r2SCAN+rVV10 gives Ag8In7ZrTe8Se8 (C2) a bulk elastic modulus of 47 GPa.
r2SCAN gives ThCuAl2 (Cmcm) a bulk elastic modulus of 104 GPa.